First-principles data

crystal, space group, system, method, result
FrLiMgTe2(100) slab, "I-4m2, #119", d_slab = 6.9 Å, DFT (PBEsol), surface energy σ 0.47 J m-2
Hf6In2N, "P-3m1, #164", -, DFT (PBEsol), density of states within about 0.4 eV of the Fermi energy 0.860 states/eV per atom
AgScZn2, "Fm-3m, #225", -, HSE12s, calculated bandgap 0.00 eV
Ag5BiSc6, "Immm, #71", "neutral Ag vacancy defect (site 3 of 3), 24-atom supercell", OFR2, density of states within about 0.4 eV of the Fermi energy 1.000 states/eV per atom
Co2Ni5PdPt, "Cm, #8", -, EAM (force field), volume 11.7 Å3/atom
CFO3Tl3, "P6_3/m, #176", "Si atom occupying a C lattice site, substitution level 1/4", DFT (r2SCAN), unit cell dimension a 7.598 angstrom; c lattice constant 6.019 angstrom; ⟨d⟩ from the doped site to its 3 NNs 1.571 angstrom; volume change per atom 2.337 %
La2O6RuSr, "R-3, #148", -, optB88-vdW, largest single-site spin moment (m_max) 1.398 μ_B
Na2MgZrSe4, P2/m, "neutral Se vacancy (next to 2 Mg, 3 Na and 1 Zr), 32-atom cell", hybrid DFT (HSE06), calculated max. energy gap near EF 1.777 eV; calculated energy gap between occupied and unoccupied states 0.383 eV; net spin magnetisation per cell 0.000 μ_B; largest single-site spin moment (m_max) 0.007 μ_B